formula, symmetry, system, functional, result
chalcopyrite MgSiAs2, I-42d, -, "AMSET without the carriers' screening of phonons (r²SCAN's bands fitted to HSE06's, with spin-orbit coupling)", "Fröhlich scattering fraction for electrons in the impurity-free crystal at 600 K 94 %; n-type power factor anisotropy at 600 K (AMSET, best-axis peak over worst-axis value at the same doping) 1.6; AMSET power factor at 600 K and optimal electron doping along the most favourable axis 31.6 μW/(cm K²); electron conductivity σ_n at 600 K (10¹⁹ electrons/cm³, AMSET) 123 S/cm; μ_n from AMSET at 600 K and 10¹⁹ electrons/cm³ 76 cm2/V·s"
CuGaSiSe4, I-4, -, "AMSET without the carriers' screening of phonons (r²SCAN's bands fitted to HSE06's, with spin-orbit coupling)", "Fröhlich scattering fraction for electrons in the impurity-free crystal at 600 K 92 %; n-type power factor anisotropy at 600 K (AMSET, best-axis peak over worst-axis value at the same doping) 1.6; AMSET power factor at 600 K and optimal electron doping along the most favourable axis 9.3 μW/(cm K²); electron conductivity σ_n at 600 K (10¹⁹ electrons/cm³, AMSET) 116 S/cm; μ_n from AMSET at 600 K and 10¹⁹ electrons/cm³ 72 cm2/V·s"
LaRhTeO6, P-31c, -, "AMSET without the carriers' screening of phonons (r²SCAN's bands fitted to HSE06's, with spin-orbit coupling)", "Fröhlich scattering fraction for electrons in the impurity-free crystal at 600 K 88 %; n-type power factor anisotropy at 600 K (AMSET, best-axis peak over worst-axis value at the same doping) 3.0; AMSET power factor at 600 K and optimal electron doping along the most favourable axis 3.3 μW/(cm K²); electron conductivity σ_n at 600 K (10¹⁹ electrons/cm³, AMSET) 1 S/cm; μ_n from AMSET at 600 K and 10¹⁹ electrons/cm³ 1 cm2/V·s"
spinel HgIn2S4, -, -, "AMSET without the carriers' screening of phonons (r²SCAN's bands fitted to HSE06's, with spin-orbit coupling)", "Fröhlich scattering fraction for electrons in the impurity-free crystal at 600 K 98 %; n-type power factor anisotropy at 600 K (AMSET, best-axis peak over worst-axis value at the same doping) 1.0; AMSET power factor at 600 K and optimal electron doping along the most favourable axis 3.1 μW/(cm K²); electron conductivity σ_n at 600 K (10¹⁹ electrons/cm³, AMSET) 175 S/cm; μ_n from AMSET at 600 K and 10¹⁹ electrons/cm³ 110 cm2/V·s"
LiGaSi, F-43m, -, "AMSET without the carriers' screening of phonons (r²SCAN's bands fitted to HSE06's, with spin-orbit coupling)", "Fröhlich scattering fraction for electrons in the impurity-free crystal at 600 K 67 %; n-type power factor anisotropy at 600 K (AMSET, best-axis peak over worst-axis value at the same doping) 1.0; AMSET power factor at 600 K and optimal electron doping along the most favourable axis 76.6 μW/(cm K²); electron conductivity σ_n at 600 K (10¹⁹ electrons/cm³, AMSET) 299 S/cm; μ_n from AMSET at 600 K and 10¹⁹ electrons/cm³ 187 cm2/V·s"
Ag2Ga2SeS3, C2, -, "AMSET without the carriers' screening of phonons (r²SCAN's bands fitted to HSE06's, with spin-orbit coupling)", "Fröhlich scattering fraction for electrons in the impurity-free crystal at 600 K 93 %; n-type power factor anisotropy at 600 K (AMSET, best-axis peak over worst-axis value at the same doping) 1.1; AMSET power factor at 600 K and optimal electron doping along the most favourable axis 4.6 μW/(cm K²); electron conductivity σ_n at 600 K (10¹⁹ electrons/cm³, AMSET) 133 S/cm; μ_n from AMSET at 600 K and 10¹⁹ electrons/cm³ 83 cm2/V·s"
InSe2, P2_1/c, -, "AMSET without the carriers' screening of phonons (r²SCAN's bands fitted to HSE06's, with spin-orbit coupling)", "Fröhlich scattering fraction for electrons in the impurity-free crystal at 600 K 95 %; n-type power factor anisotropy at 600 K (AMSET, best-axis peak over worst-axis value at the same doping) 2.6; AMSET power factor at 600 K and optimal electron doping along the most favourable axis 14.4 μW/(cm K²); electron conductivity σ_n at 600 K (10¹⁹ electrons/cm³, AMSET) 104 S/cm; μ_n from AMSET at 600 K and 10¹⁹ electrons/cm³ 65 cm2/V·s"
stannite Cu2ZnGeS4, -, -, "AMSET without the carriers' screening of phonons (r²SCAN's bands fitted to HSE06's, with spin-orbit coupling)", "Fröhlich scattering fraction for electrons in the impurity-free crystal at 600 K 93 %; n-type power factor anisotropy at 600 K (AMSET, best-axis peak over worst-axis value at the same doping) 1.6; AMSET power factor at 600 K and optimal electron doping along the most favourable axis 10.9 μW/(cm K²); electron conductivity σ_n at 600 K (10¹⁹ electrons/cm³, AMSET) 135 S/cm; μ_n from AMSET at 600 K and 10¹⁹ electrons/cm³ 84 cm2/V·s"
ordered Cs1.5Na0.5S, Ibam, -, "AMSET without the carriers' screening of phonons (r²SCAN's bands fitted to HSE06's, with spin-orbit coupling)", "Fröhlich scattering fraction for electrons in the impurity-free crystal at 600 K 97 %; n-type power factor anisotropy at 600 K (AMSET, best-axis peak over worst-axis value at the same doping) 1.3; AMSET power factor at 600 K and optimal electron doping along the most favourable axis 1.6 μW/(cm K²); electron conductivity σ_n at 600 K (10¹⁹ electrons/cm³, AMSET) 15 S/cm; μ_n from AMSET at 600 K and 10¹⁹ electrons/cm³ 9 cm2/V·s"
beta-Zr2N2S, -, -, "AMSET without the carriers' screening of phonons (r²SCAN's bands fitted to HSE06's, with spin-orbit coupling)", "Fröhlich scattering fraction for electrons in the impurity-free crystal at 600 K 99 %; n-type power factor anisotropy at 600 K (AMSET, best-axis peak over worst-axis value at the same doping) 3.6; AMSET power factor at 600 K and optimal electron doping along the most favourable axis 12.5 μW/(cm K²); electron conductivity σ_n at 600 K (10¹⁹ electrons/cm³, AMSET) 64 S/cm; μ_n from AMSET at 600 K and 10¹⁹ electrons/cm³ 40 cm2/V·s"
AgMg2InTe4, I-42m, -, "AMSET without the carriers' screening of phonons (r²SCAN's bands fitted to HSE06's, with spin-orbit coupling)", "Fröhlich scattering fraction for electrons in the impurity-free crystal at 600 K 95 %; n-type power factor anisotropy at 600 K (AMSET, best-axis peak over worst-axis value at the same doping) 1.5; AMSET power factor at 600 K and optimal electron doping along the most favourable axis 5.6 μW/(cm K²); electron conductivity σ_n at 600 K (10¹⁹ electrons/cm³, AMSET) 138 S/cm; μ_n from AMSET at 600 K and 10¹⁹ electrons/cm³ 86 cm2/V·s"
Bi2MgTe4, R-3m, -, "AMSET without the carriers' screening of phonons (r²SCAN's bands fitted to HSE06's, with spin-orbit coupling)", "Fröhlich scattering fraction for electrons in the impurity-free crystal at 600 K 96 %; n-type power factor anisotropy at 600 K (AMSET, best-axis peak over worst-axis value at the same doping) 4.1; AMSET power factor at 600 K and optimal electron doping along the most favourable axis 6.6 μW/(cm K²); electron conductivity σ_n at 600 K (10¹⁹ electrons/cm³, AMSET) 116 S/cm; μ_n from AMSET at 600 K and 10¹⁹ electrons/cm³ 68 cm2/V·s"
Li2SiS3, Cmc21, -, "AMSET without the carriers' screening of phonons (r²SCAN's bands fitted to HSE06's, with spin-orbit coupling)", "Fröhlich scattering fraction for electrons in the impurity-free crystal at 600 K 93 %; n-type power factor anisotropy at 600 K (AMSET, best-axis peak over worst-axis value at the same doping) 2.9; AMSET power factor at 600 K and optimal electron doping along the most favourable axis 10.7 μW/(cm K²); electron conductivity σ_n at 600 K (10¹⁹ electrons/cm³, AMSET) 15 S/cm; μ_n from AMSET at 600 K and 10¹⁹ electrons/cm³ 9 cm2/V·s"
AgMg2AlSe4, I-42m, -, "AMSET without the carriers' screening of phonons (r²SCAN's bands fitted to HSE06's, with spin-orbit coupling)", "Fröhlich scattering fraction for electrons in the impurity-free crystal at 600 K 94 %; n-type power factor anisotropy at 600 K (AMSET, best-axis peak over worst-axis value at the same doping) 1.0; AMSET power factor at 600 K and optimal electron doping along the most favourable axis 3.8 μW/(cm K²); electron conductivity σ_n at 600 K (10¹⁹ electrons/cm³, AMSET) 102 S/cm; μ_n from AMSET at 600 K and 10¹⁹ electrons/cm³ 64 cm2/V·s"
InTe, P6_3/mmc, -, "AMSET without the carriers' screening of phonons (r²SCAN's bands fitted to HSE06's, with spin-orbit coupling)", "Fröhlich scattering fraction for electrons in the impurity-free crystal at 600 K 92 %; n-type power factor anisotropy at 600 K (AMSET, best-axis peak over worst-axis value at the same doping) 1.3; AMSET power factor at 600 K and optimal electron doping along the most favourable axis 28.4 μW/(cm K²); electron conductivity σ_n at 600 K (10¹⁹ electrons/cm³, AMSET) 128 S/cm; μ_n from AMSET at 600 K and 10¹⁹ electrons/cm³ 80 cm2/V·s"
Rb2As3, Fmmm, -, "AMSET without the carriers' screening of phonons (r²SCAN's bands fitted to HSE06's, with spin-orbit coupling)", "Fröhlich scattering fraction for electrons in the impurity-free crystal at 600 K 95 %; n-type power factor anisotropy at 600 K (AMSET, best-axis peak over worst-axis value at the same doping) 2.0; AMSET power factor at 600 K and optimal electron doping along the most favourable axis 5.5 μW/(cm K²); electron conductivity σ_n at 600 K (10¹⁹ electrons/cm³, AMSET) 3 S/cm; μ_n from AMSET at 600 K and 10¹⁹ electrons/cm³ 2 cm2/V·s"
chalcopyrite CuGaS2, -, -, "AMSET without the carriers' screening of phonons (r²SCAN's bands fitted to HSE06's, with spin-orbit coupling)", "Fröhlich scattering fraction for electrons in the impurity-free crystal at 600 K 92 %; n-type power factor anisotropy at 600 K (AMSET, best-axis peak over worst-axis value at the same doping) 1.0; AMSET power factor at 600 K and optimal electron doping along the most favourable axis 6.3 μW/(cm K²); electron conductivity σ_n at 600 K (10¹⁹ electrons/cm³, AMSET) 162 S/cm; μ_n from AMSET at 600 K and 10¹⁹ electrons/cm³ 101 cm2/V·s"
Cu2ZnGeTe2S2, Pmn21, -, "AMSET without the carriers' screening of phonons (r²SCAN's bands fitted to HSE06's, with spin-orbit coupling)", "Fröhlich scattering fraction for electrons in the impurity-free crystal at 600 K 75 %; n-type power factor anisotropy at 600 K (AMSET, best-axis peak over worst-axis value at the same doping) 7.3; AMSET power factor at 600 K and optimal electron doping along the most favourable axis 35.3 μW/(cm K²); electron conductivity σ_n at 600 K (10¹⁹ electrons/cm³, AMSET) 33 S/cm; μ_n from AMSET at 600 K and 10¹⁹ electrons/cm³ 21 cm2/V·s"
ordered ZnSnSb1.5P0.5, C2, "temperature: 600, carriers: electrons, doping: 19", r2SCAN, Fröhlich scattering fraction for electrons in the impurity-free crystal at 600 K 77 %; electron POP scattering rate at 600 K (undoped crystal) 10.7 per ps; electron DP constant 4.8 eV; ion-clamped dielectric constant passed to AMSET 15.9
YCuS2, Pnma, -, "AMSET without the carriers' screening of phonons (r²SCAN's bands fitted to HSE06's, with spin-orbit coupling)", "Fröhlich scattering fraction for electrons in the impurity-free crystal at 600 K 98 %; n-type power factor anisotropy at 600 K (AMSET, best-axis peak over worst-axis value at the same doping) 64.4; AMSET power factor at 600 K and optimal electron doping along the most favourable axis 32.2 μW/(cm K²); electron conductivity σ_n at 600 K (10¹⁹ electrons/cm³, AMSET) 10 S/cm; μ_n from AMSET at 600 K and 10¹⁹ electrons/cm³ 6 cm2/V·s"
SnS, Pnma, -, "AMSET without the carriers' screening of phonons (r²SCAN's bands fitted to HSE06's, with spin-orbit coupling)", "Fröhlich scattering fraction for electrons in the impurity-free crystal at 600 K 95 %; n-type power factor anisotropy at 600 K (AMSET, best-axis peak over worst-axis value at the same doping) 4.6; AMSET power factor at 600 K and optimal electron doping along the most favourable axis 39.4 μW/(cm K²); electron conductivity σ_n at 600 K (10¹⁹ electrons/cm³, AMSET) 142 S/cm; μ_n from AMSET at 600 K and 10¹⁹ electrons/cm³ 88 cm2/V·s"
ordered Hg0.25Cd0.75S, P-43m, -, "AMSET without the carriers' screening of phonons (r²SCAN's bands fitted to HSE06's, with spin-orbit coupling)", "Fröhlich scattering fraction for electrons in the impurity-free crystal at 600 K 95 %; n-type power factor anisotropy at 600 K (AMSET, best-axis peak over worst-axis value at the same doping) 1.0; AMSET power factor at 600 K and optimal electron doping along the most favourable axis 2.9 μW/(cm K²); electron conductivity σ_n at 600 K (10¹⁹ electrons/cm³, AMSET) 107 S/cm; μ_n from AMSET at 600 K and 10¹⁹ electrons/cm³ 67 cm2/V·s"
KCuS, Pnma, -, "AMSET without the carriers' screening of phonons (r²SCAN's bands fitted to HSE06's, with spin-orbit coupling)", "Fröhlich scattering fraction for electrons in the impurity-free crystal at 600 K 98 %; n-type power factor anisotropy at 600 K (AMSET, best-axis peak over worst-axis value at the same doping) 6.4; AMSET power factor at 600 K and optimal electron doping along the most favourable axis 7.8 μW/(cm K²); electron conductivity σ_n at 600 K (10¹⁹ electrons/cm³, AMSET) 9 S/cm; μ_n from AMSET at 600 K and 10¹⁹ electrons/cm³ 6 cm2/V·s"
CuMg2GaSe4, I-42m, -, "AMSET without the carriers' screening of phonons (r²SCAN's bands fitted to HSE06's, with spin-orbit coupling)", "Fröhlich scattering fraction for electrons in the impurity-free crystal at 600 K 96 %; n-type power factor anisotropy at 600 K (AMSET, best-axis peak over worst-axis value at the same doping) 1.1; AMSET power factor at 600 K and optimal electron doping along the most favourable axis 4.7 μW/(cm K²); electron conductivity σ_n at 600 K (10¹⁹ electrons/cm³, AMSET) 139 S/cm; μ_n from AMSET at 600 K and 10¹⁹ electrons/cm³ 87 cm2/V·s"
MgZn2S3, Cmc2_1, -, "AMSET without the carriers' screening of phonons (r²SCAN's bands fitted to HSE06's, with spin-orbit coupling)", "Fröhlich scattering fraction for electrons in the impurity-free crystal at 600 K 95 %; n-type power factor anisotropy at 600 K (AMSET, best-axis peak over worst-axis value at the same doping) 1.1; AMSET power factor at 600 K and optimal electron doping along the most favourable axis 3.6 μW/(cm K²); electron conductivity σ_n at 600 K (10¹⁹ electrons/cm³, AMSET) 72 S/cm; μ_n from AMSET at 600 K and 10¹⁹ electrons/cm³ 45 cm2/V·s"
Sc2GeTe4, C2/m, -, "AMSET without the carriers' screening of phonons (r²SCAN's bands fitted to HSE06's, with spin-orbit coupling)", "Fröhlich scattering fraction for electrons in the impurity-free crystal at 600 K 96 %; n-type power factor anisotropy at 600 K (AMSET, best-axis peak over worst-axis value at the same doping) 1.2; AMSET power factor at 600 K and optimal electron doping along the most favourable axis 23.6 μW/(cm K²); electron conductivity σ_n at 600 K (10¹⁹ electrons/cm³, AMSET) 47 S/cm; μ_n from AMSET at 600 K and 10¹⁹ electrons/cm³ 30 cm2/V·s"
Bi2OSe2, P4/nmm, -, "AMSET without the carriers' screening of phonons (r²SCAN's bands fitted to HSE06's, with spin-orbit coupling)", "Fröhlich scattering fraction for electrons in the impurity-free crystal at 600 K 91 %; n-type power factor anisotropy at 600 K (AMSET, best-axis peak over worst-axis value at the same doping) 390.0; AMSET power factor at 600 K and optimal electron doping along the most favourable axis 26.0 μW/(cm K²); electron conductivity σ_n at 600 K (10¹⁹ electrons/cm³, AMSET) 146 S/cm; μ_n from AMSET at 600 K and 10¹⁹ electrons/cm³ 89 cm2/V·s"
ordered BeGe0.5Si0.5P2, I-4, -, "AMSET without the carriers' screening of phonons (r²SCAN's bands fitted to HSE06's, with spin-orbit coupling)", "Fröhlich scattering fraction for electrons in the impurity-free crystal at 600 K 95 %; n-type power factor anisotropy at 600 K (AMSET, best-axis peak over worst-axis value at the same doping) 1.6; AMSET power factor at 600 K and optimal electron doping along the most favourable axis 30.6 μW/(cm K²); electron conductivity σ_n at 600 K (10¹⁹ electrons/cm³, AMSET) 149 S/cm; μ_n from AMSET at 600 K and 10¹⁹ electrons/cm³ 93 cm2/V·s"
ordered CdTe0.2S0.8, I-4m2, -, "AMSET without the carriers' screening of phonons (r²SCAN's bands fitted to HSE06's, with spin-orbit coupling)", "Fröhlich scattering fraction for electrons in the impurity-free crystal at 600 K 96 %; n-type power factor anisotropy at 600 K (AMSET, best-axis peak over worst-axis value at the same doping) 1.1; AMSET power factor at 600 K and optimal electron doping along the most favourable axis 3.7 μW/(cm K²); electron conductivity σ_n at 600 K (10¹⁹ electrons/cm³, AMSET) 126 S/cm; μ_n from AMSET at 600 K and 10¹⁹ electrons/cm³ 79 cm2/V·s"